{"formula": "atomic O adsorbed on Rh(211) precovered with 1.7 hfac per nm²", "case": "1.78 nm² cell, hfac: hexafluoroacetylacetonate", "xc": "rev-vdW-DF2", "remark": "the search may have missed a lower arrangement of the layer", "shortest adsorbate-to-substrate O–Rh bond distance [Å]": 1.87}